First-principles data

* orthorhombic vanadium phosphorus trisulfide [#58]: r2SCAN+rVV10 total magnetic moment per atom 0.00 μ_B/atom
* CaCO3 [C2221]: r2SCAN total magnetic moment per atom 0.00 μ_B/atom